Calculated properties

LuRuB4(010) surface (space group Pbam), film thickness 17.1 Å by r²SCAN -> D(E) averaged from about 0.2 eV below to about 0.2 eV above E_F 0.214 states/eV per atom
TaMo2 (space group Fmmm) by GGA-PBEsol -> D(E) averaged from about 0.2 eV below to about 0.2 eV above E_F 0.507 states/eV per atom, mean carrier speed at the Fermi energy 7.791 10⁵ m/s
PtCuAl4(101) surface (space group P4/mmm), film thickness 10.1 Å by r²SCAN -> D(E) averaged from about 0.2 eV below to about 0.2 eV above E_F 0.375 states/eV per atom
YCu(110) surface (space group Pm-3m), film thickness 9.8 Å by GGA-PBE -> D(E) averaged from about 0.2 eV below to about 0.2 eV above E_F 0.854 states/eV per atom
Mo(110) surface, film thickness 11.1 Å by GGA-PBEsol -> D(E) averaged from about 0.2 eV below to about 0.2 eV above E_F 0.792 states/eV per atom
Au(311) surface, film thickness 8.6 Å by GGA-PBEsol -> D(E) averaged from about 0.2 eV below to about 0.2 eV above E_F 0.322 states/eV per atom
Ta3B4(010) surface (space group Immm), film thickness 6.5 Å by GGA-PBE -> D(E) averaged from about 0.2 eV below to about 0.2 eV above E_F 0.510 states/eV per atom
CoCuAl2(110) surface (space group P4/mmm), film thickness 6.1 Å by GGA-PBEsol -> D(E) averaged from about 0.2 eV below to about 0.2 eV above E_F 0.566 states/eV per atom, spin polarisation near the Fermi level -8.44 %, largest atomic spin magnetic moment 0.234 Bohr magnetons
MoIr (space group P-6m2), (11-20) surface, 4.1 Å film by LDA -> D(E) averaged from about 0.2 eV below to about 0.2 eV above E_F 1.292 states/eV per atom
Pd(111) surface, film thickness 9.0 Å by GGA-PBEsol -> D(E) averaged from about 0.2 eV below to about 0.2 eV above E_F 2.237 states/eV per atom
L12 MgAg3 (space group Pm-3m), (111) surface, 7.1 Å film by r²SCAN -> D(E) averaged from about 0.2 eV below to about 0.2 eV above E_F 0.448 states/eV per atom
rhombohedral Bi (space group R-3m), (11-20) surface, 11.5 Å film by optB88-vdW (remark: doubtful) -> D(E) averaged from about 0.2 eV below to about 0.2 eV above E_F 0.109 states/eV per atom
TiNi2Al (space group Fm-3m), (110) surface, 6.3 Å film by LDA -> D(E) averaged from about 0.2 eV below to about 0.2 eV above E_F 0.658 states/eV per atom
hexagonal diamond Sn (space group P63/mmc), (0001) surface, 11.3 Å film, hydrogen-capped by GGA-PBE (remark: doubtful) -> D(E) averaged from about 0.2 eV below to about 0.2 eV above E_F 0.021 states/eV per atom
Rh, film with its surfaces parallel to the (001) planes, ca. 12 Å thick, outermost rhodium exchanged for platinum by GGA-PBE -> D(E) averaged from about 0.2 eV below to about 0.2 eV above E_F 1.602 states/eV per atom
WMo2ReS8 (space group Pm), 2D slab, 2L by PBE+D3(BJ) -> D(E) averaged from about 0.2 eV below to about 0.2 eV above E_F 0.403 states/eV per atom
WGe2(110) surface (space group I4/mmm), film thickness 11.7 Å by GGA-PBEsol -> D(E) averaged from about 0.2 eV below to about 0.2 eV above E_F 0.607 states/eV per atom
VAuZn2 (space group P4/mmm), (110) surface, 5.8 Å film by GGA-PBEsol -> D(E) averaged from about 0.2 eV below to about 0.2 eV above E_F 0.594 states/eV per atom
Bi2Te3-type In2Te3 (space group R-3m), sheet, 1 layer by PBE+D3(BJ) -> D(E) averaged from about 0.2 eV below to about 0.2 eV above E_F 0.389 states/eV per atom
HfSi(10-10) surface (space group P6_3/mmc), film thickness 9.7 Å by GGA-PBEsol -> D(E) averaged from about 0.2 eV below to about 0.2 eV above E_F 0.326 states/eV per atom
PdAl2 (space group Fm-3m), (111) surface, 17.2 Å film by GGA-PBEsol -> D(E) averaged from about 0.2 eV below to about 0.2 eV above E_F 0.390 states/eV per atom
HfTiSi4 (space group F222) by optB88-vdW -> D(E) averaged from about 0.2 eV below to about 0.2 eV above E_F 0.338 states/eV per atom
SbNbTe4 (space group Pmn2_1), 2D slab, 2L by PBE+D3(BJ) -> D(E) averaged from about 0.2 eV below to about 0.2 eV above E_F 0.540 states/eV per atom
NiPt, film with its surfaces parallel to the (110) planes, parent-cubic {100} orientation, with a thickness of about 8 Å by GGA-PBEsol -> D(E) averaged from about 0.2 eV below to about 0.2 eV above E_F 1.647 states/eV per atom, spin polarisation near the Fermi level -44.01 %, largest atomic spin magnetic moment 0.742 Bohr magnetons
BAs, film with its surfaces parallel to the (110) planes, ca. 14 Å thick, outermost arsenic exchanged for phosphorus by GGA-PBEsol (remark: doubtful) -> D(E) averaged from about 0.2 eV below to about 0.2 eV above E_F 0.044 states/eV per atom
MnP-type NiSi(100) surface, film thickness 7.7 Å by GGA-PBE -> D(E) averaged from about 0.2 eV below to about 0.2 eV above E_F 0.568 states/eV per atom
TaN (space group P-62m), (10-10) surface, 6.0 Å film by GGA-PBE -> D(E) averaged from about 0.2 eV below to about 0.2 eV above E_F 0.445 states/eV per atom
Nb (space group Im-3m), (110) surface, 14.0 Å film by GGA-PBE -> D(E) averaged from about 0.2 eV below to about 0.2 eV above E_F 1.428 states/eV per atom
CdCrTe2 (space group R3m), (010) surface, 8.9 Å film by GGA-PBEsol -> D(E) averaged from about 0.2 eV below to about 0.2 eV above E_F 0.306 states/eV per atom, spin polarisation near the Fermi level 56.42 %, largest atomic spin magnetic moment 3.254 Bohr magnetons
NbCo2Al (space group P4/mmm), (110) surface, 3.9 Å film by LDA -> D(E) averaged from about 0.2 eV below to about 0.2 eV above E_F 1.000 states/eV per atom
TiO2, film with its surfaces parallel to the (100) planes, ca. 9 Å thick, outermost oxygen exchanged for tellurium by GGA-PBE -> D(E) averaged from about 0.2 eV below to about 0.2 eV above E_F 0.423 states/eV per atom
TiVGeSi3 (space group C2) by GGA-PBE -> D(E) averaged from about 0.2 eV below to about 0.2 eV above E_F 0.352 states/eV per atom